Computed values

amorphous InGaO_x (In/Ga = 3/1), O atom (bonded to 2 In and 2 Ga at 1.83 to 2.37 Å), defect-free, quenched sample 5; LAK on r2SCAN geometries (remark: such values missed their lab check; a learned potential made the glass; the sign means little, as η is near 1); ¹⁷O quadrupole coupling constant (C_Q): -2.76 MHz
amorphous In-Ga oxide (In:Ga = 1:1), O atom (bonded to 1 In and 2 Ga; 2.12 Å from the defect) at an O vacancy holding one H (charge +1; as H on metal; the missing O was bonded to 3 Ga; nearest metals Ga at 1.7 Å, Ga at 2.0 Å, Ga at 2.3 Å, Ga at 3.3 Å and In at 3.5 Å); HSE06 on r2SCAN geometries (remark: such values missed their lab check; a learned potential made the glass); ¹⁷O quadrupole coupling constant (C_Q): 5.97 MHz
a-InGaZnO (In:Ga:Zn = 3:2:1), O atom (bonded to 3 In and 1 Ga; 3.33 Å from the defect) at interstitial H (charge -1; as a hydroxyl; nearest metals Ga at 2.4 Å, In at 2.8 Å, Zn at 2.9 Å, Zn at 3.0 Å and Ga at 3.6 Å); HSE06 on r2SCAN geometries (remark: such values missed their lab check; a learned potential made the glass; it may ionize in a larger cell; metals trap two of the electrons, and in HSE06 such forms are almost never as stable as charge +1; includes a lasting rearrangement of the glass); ¹⁷O quadrupole coupling constant (C_Q): 3.89 MHz
amorphous InZnO_x (In/Zn = 2/1), O atom (bonded to 4 In; 3.06 Å from the defect) at an O vacancy holding two H (charge 0; as two H on metals; the missing O was bonded to 3 In and 1 Zn; nearest metals In at 2.0 Å, In at 2.1 Å, In at 2.4 Å, Zn at 2.7 Å and In at 3.3 Å); HSE06 on r2SCAN geometries (remark: such values missed their lab check; a learned potential made the glass; the sign means little, as η is near 1); ¹⁷O quadrupole coupling constant (C_Q): 1.07 MHz
a-InGaZnO (In:Ga:Zn = 1:3:2), O atom (bonded to 1 In, 1 Ga and 1 Zn; 2.77 Å from the defect) at an O vacancy with one H 3.9 Å away (charge -1; as H on metal; the missing O was bonded to 1 Ga and 3 Zn; the metals nearest to the vacant site are Ga at 1.6 Å, Zn at 1.6 Å, Ga at 2.0 Å, Ga at 3.2 Å and Ga at 3.3 Å); r2SCAN (remark: such values missed their lab check; a learned potential made the glass; it may ionize in a larger cell; metals trap two of the electrons, and in HSE06 such forms are almost never as stable as charge +1); ¹⁷O quadrupole coupling constant (C_Q): 4.01 MHz; asymmetry parameter η of the electric field gradient tensor: 0.28
a-InGaZnO (In:Ga:Zn = 2:1:2), O atom (bonded to 2 In and 1 Zn; 3.21 Å from the defect) at interstitial H (charge -1; as H on metal; nearest metals Zn at 1.7 Å, Ga at 2.0 Å, Zn at 2.0 Å, Ga at 3.1 Å and Zn at 3.2 Å); LAK on r2SCAN geometries (remark: such values missed their lab check; a learned potential made the glass; usually not the lowest form at this charge); ¹⁷O quadrupole coupling constant (C_Q): 3.95 MHz
amorphous GaZnO_x (Ga/Zn = 1/5), O atom (bonded to 1 Ga and 3 Zn; 3.00 Å from the defect) at an O vacancy holding one H (charge -1; as H on metal; the missing O was bonded to 2 Ga and 1 Zn; nearest metals Ga at 1.4 Å, Ga at 1.6 Å, Zn at 1.7 Å, Zn at 3.2 Å and Zn at 3.3 Å); LAK on r2SCAN geometries (remark: such values missed their lab check; a learned potential made the glass; it may ionize in a larger cell; metals trap two of the electrons, and in HSE06 such forms are almost never as stable as charge +1); ¹⁷O quadrupole coupling constant (C_Q): -1.84 MHz
amorphous InZnO_x (In/Zn = 1/1), O atom (bonded to 1 In and 2 Zn; to 2 In and 2 Zn without the defect; 3.12 Å from the defect) at an O vacancy (charge +2; the missing O was bonded to 1 In and 2 Zn; nearest metals Zn at 2.1 Å, Zn at 2.1 Å, In at 2.5 Å, In at 3.4 Å and Zn at 3.5 Å); HSE06 on r2SCAN geometries (remark: such values missed their lab check; a learned potential made the glass); ¹⁷O quadrupole coupling constant (C_Q): 4.83 MHz
amorphous InZnO_x (In/Zn = 1/2), O atom (bonded to 4 Zn at 1.91 to 2.07 Å), defect-free, quenched sample 6; r2SCAN with semicore states (remark: such values missed their lab check; a learned potential made the glass); ¹⁷O quadrupole coupling constant (C_Q): 2.03 MHz
Ga2O3 with an amorphous structure, O atom (bonded to 3 Ga; 2.84 Å from the defect) at an O vacancy (charge +2; the missing O was bonded to 4 Ga; nearest metals Ga at 2.0 Å, Ga at 2.1 Å, Ga at 2.5 Å, Ga at 2.7 Å and Ga at 3.1 Å); LAK on r2SCAN geometries (remark: such values missed their lab check; a learned potential made the glass); ¹⁷O quadrupole coupling constant (C_Q): 4.04 MHz
amorphous Ga-Zn oxide (Ga:Zn = 1:2), O atom (bonded to 1 Ga and 2 Zn; 3.15 Å from the defect) at interstitial H (charge -1; as H on metal; nearest metals Zn at 1.7 Å, Ga at 1.8 Å, Ga at 2.7 Å, Zn at 2.8 Å and Zn at 3.0 Å); LAK on r2SCAN geometries (remark: such values missed their lab check; a learned potential made the glass; usually not the lowest form at this charge; includes a lasting rearrangement of the glass); ¹⁷O quadrupole coupling constant (C_Q): 5.02 MHz
a-InGaZnO (In:Ga:Zn = 1:3:6), O atom (bonded to 1 Ga and 2 Zn; 2.77 Å from the defect) at an O vacancy (charge +2; the missing O was bonded to 1 Ga and 2 Zn; nearest metals Zn at 2.3 Å, Zn at 2.4 Å, Ga at 2.5 Å, Zn at 2.9 Å and Ga at 3.0 Å); HSE06 on r2SCAN geometries (remark: such values missed their lab check; a learned potential made the glass); ¹⁷O quadrupole coupling constant (C_Q): 5.27 MHz